| Crystal | Space group | Case | Method | Remark | Formation energy [eV per atom] |
|---|---|---|---|---|---|
| Ti8Ta4CoNi3 | I4/mmm | - | DFT (r2SCAN) | - | -0.16 |
| CoNiSnSb | Pmma | - | hybrid DFT (HSE06) | - | -0.09 |
| CuAgSnS2Se | P21 | - | TM | doubtful: it includes the strain energy of another functional's geometry | -0.23 |
| Pd2Ni2Zn3 | R-3m | - | TM | doubtful: it includes the strain energy of another functional's geometry | -0.32 |
| MgZrNi2 | Fm-3m | - | hybrid DFT (HSE06) | doubtful: it includes the strain energy of another functional's geometry | -0.33 |
| Sc12SbAsSe10 | C2/m | - | mBEEF | doubtful: it includes the strain energy of another functional's geometry | -1.59 |
| Hf2TaSe3Te3 | Cm | - | rVV10 | - | -0.81 |
| ZrMnZn2Cu2 | Imm2 | - | DFT (PBEsol) | - | -0.11 |
| Mg2Pd2In3 | C2/m | - | hybrid DFT (HSE06) | doubtful: it includes the strain energy of another functional's geometry | -0.55 |
| Au3Sn3BiSb2 | P1 | - | MACE-MPA-0 (machine-learned potential) | - | -0.06 |
| NaAlP2Se6 | C2 | 2D sheet, 1L nanosheet | rVV10 | - | -0.39 |
| Ba3SrTaNbO9 | P3m1 | - | OFR2 | - | -3.07 |
| TiVMoCo | F-43m | - | DFT (r2SCAN) | - | -0.17 |
| FrSeO2F | P2_1/m | - | r2SCAN+D3(BJ)-ATM | - | -1.65 |
| CaSn4O9 | C2 | - | DFT (r2SCAN) | - | -1.93 |
| VIrCuGa | F-43m | - | optB88-vdW | doubtful: it includes the strain energy of another functional's geometry | -0.23 |
| SnBi2As2S7 | Cm | - | DFT (PBEsol) | - | -0.27 |
| Au3Ag2In4 | P3m1 | - | PET-OMAD-S (machine-learned potential) | - | -0.12 |
| HfNb2IrO8 | Cmmm | - | vdW-DF2 | doubtful: it includes the strain energy of another functional's geometry | -2.68 |
| BaSn2Ge2 | I4/mmm | - | mBEEF | doubtful: it includes the strain energy of another functional's geometry | -0.28 |
| HfZr2 | P6/mmm | - | r2SCAN+SOC | - | -0.04 |
| TaSeS | Pm | - | r2SCAN+D3(BJ) | - | -1.09 |
| Ti6Ge2Pt | P-62m | - | DFT (PBEsol) | - | -0.66 |
| MgCdI4 | P2/m | sheet, 1 layer | DFT (r2SCAN) | doubtful: it includes the strain energy of another functional's geometry | -1.11 |